Calculated properties

With r2SCAN+rVV10, we obtain for a neutral N atom on Ge's site in clean Ge(001)-2×1 (1.28 nm² cell) (remark: this method missed its lab check) a segregation energy from the ninth atomic layer to the top atomic layer (negative if favourable) of -1.87 eV, a segregation energy from the ninth atomic layer to the second atomic layer (negative if favourable) of -1.04 eV, a segregation energy from the ninth atomic layer to the third atomic layer (under a dimer row) (negative if favourable) of -1.35 eV, a segregation energy from the ninth atomic layer to the fourth atomic layer (between the dimer rows) (negative if favourable) of 0.10 eV, a segregation energy from the ninth atomic layer to the fourth atomic layer (under a dimer row) (negative if favourable) of -0.98 eV and a segregation energy from the ninth atomic layer to the sixth atomic layer (negative if favourable) of -0.14 eV.
Calculations on a neutral Se atom on Ge's site in clean Ge(001)-2×1 (1.28 nm² cell) with HSE06-D3(BJ)//r2SCAN+rVV10 (remark: r2SCAN+rVV10 missed its lab check; may include the trapping of the dopant's carrier) yield a segregation energy from the ninth atomic layer to the top atomic layer (negative if favourable) of -3.14 eV, a segregation energy from the ninth atomic layer to the second atomic layer (negative if favourable) of -1.57 eV, a segregation energy from the ninth atomic layer to the third atomic layer (under a dimer row) (negative if favourable) of -1.16 eV, a segregation energy from the ninth atomic layer to the fourth atomic layer (between the dimer rows) (negative if favourable) of -0.38 eV and a segregation energy from the ninth atomic layer to the sixth atomic layer (negative if favourable) of -0.21 eV.